Calculated properties

TlAgCs2Cl6 [P4/mmm, No. 123]; SevenNet-0 (machine-learned potential); shear modulus (VRH average) 9.04 GPa; E_Hill 23.66 GPa; elastic modulus C11 47.02 GPa; elastic modulus C12 16.71 GPa; elastic modulus C13 13.15 GPa; elastic modulus C33 21.24 GPa
fcc Pd; PBE; electronic density of states near the Fermi level (within about 0.2 eV) 2.245 states/eV per atom; Fermi velocity averaged over the Fermi surface 2.729 10⁵ m/s
CsCl-type HgLi, ε = +1.5% along [110], all other strain components zero; PBEsol; electronic density of states near the Fermi level (within about 0.2 eV) 0.299 states/eV per atom; Fermi velocity averaged over the Fermi surface 12.02 10⁵ m/s; E_strain 0.810 meV/atom; uniaxial tensile stress (negative in compression) 1.137 GPa
Hg3PO4Br [P213, No. 198]; PBEsol; ρ 8.691 g/cm3; mean distance to the closest neighbouring atom 1.931 Å; a 8.404 Å; Br-site bond length averaged over the 3 nearest neighbours 2.837 Å
LaCu2Sn2 [P4/nmm], +4.5% uniaxial strain along [001]; r2SCAN; avg. transverse strain ε_T -1.451 %
Ge2TaAsTe5 [P3m1]; rev-vdW-DF2; calculated E_gap 0.0 eV
Ge3As4 [P-43m, No. 215]; revTPSS; atomic volume 23 Å3/atom
Sb2SeTe2, nanosheet; PET-OMAD-S (machine-learned potential); in-plane ⟨Y_2D⟩ 43.41 N/m